Simulation summary

Q: What does r2SCAN give for orthorhombic La2IrGa in Amm2, no. 38?
A: The magnetic moment is 0.00 μB/atom.

Task: estimate the r2SCAN result for tetragonal VIr2 in I4_1/amd, no. 141.
Answer: volume 13.8 Å³/atom

Q: What does r2SCAN give for rock-salt yttrium monoantimonide(001)?
A: The work function is 4.07 eV.

Q: What does r2SCAN give for monoclinic Y2MoO6 in C2/c, no. 15?
A: The formation energy is -3.21 eV/atom.

Q: What does DD-r²SCANH with spin-orbit coupling give for Ag2CdSnS4 in I-42m?
A: The excess of the least direct gap over the band gap by DD-r2SCANH is 0.00 eV.

Task: estimate the r²SCAN+rVV10 result for hexagonal Hf5Si3N in P6_3/mcm, no. 193.
Answer: formation energy -1.14 eV/atom

Q: What does PBEsol give for a neutral vacant N site (Va_{N}) in Zr2InN MAX phase?
A: The change of the net moment by a vacancy is 0.00 μB.

Q: What does r²SCAN+rVV10 give for tetragonal Ag2MgSiS4 in I-42m, no. 121?
A: The formation energy is -0.75 eV/atom.